With PET-OMat-S (machine-learned potential), we obtain for Fe2PtNi (Pmmm) (remark: without LO-TO splitting) a highest zone-center phonon of 242 cm-1.

Calculations on a sheet of BiInSe3 with PBE+D3(BJ) yield an ionization potential of 5.84 eV.

With PBEsol, we obtain for O substituting for C in hexagonal WC (P-6m2) (1 in 18) a substitution energy of -1.70 eV.

Calculations on BaScO2I (Cmcm) with PBEsol yield a lattice constant a of 6.043 Å, a lattice constant b of 13.73 Å and a lattice constant c of 5.654 Å.

Calculations on a (11-20) slab of Hg2SSe (P3m1, no. 156) (4.3-Å-thick slab) with HSEsol yield a computed smallest direct gap of 2.286 eV.

With PBEsol, we obtain for oxygen on the fluorine site in TiCs2F6 (P-3m1, no. 164) (5.56% O doping) a lattice constant a of 6.175 Å, a lattice constant c of 4.995 Å, a mean distance from the doped site to its nearest neighbour of 1.905 Å and a change in volume per atom of 0.534 %.

With PBEsol, we obtain for Cu3Zn2Pd (P-3m1) a bulk modulus of 150 GPa.

Calculations on Sc2InN3 (P-3m1) with PBE yield a lattice constant a of 3.251 Å, a lattice constant c of 7.861 Å, a density of 5.694 g/cm³, a mean distance to the nearest neighbour of 2.270 Å and a mean distance from In to its 6 nearest neighbours of 2.335 Å.

Calculations on a (110) slab of PtMg2Li (Fm-3m, no. 225) (11.3-Å-thick slab) with PBEsol yield a work function of 3.87 eV.

Calculations on BaSr4Ta2Nb2O15 (P3m1) with PBE yield a computed band gap of 3.20 eV.

With PBEsol, we obtain for a (10-10) slab of SrNaP (P-62m, no. 189) (20.0-Å-thick slab) (remark: doubtful: it includes the strain energy of another functional's geometry) a surface energy of 0.73 J/m2.

Calculations on the (0001) surface of Mo3TlTe3 (P63/m) (6.8 Å film) with PBEsol yield a surface energy of 0.89 J/m2.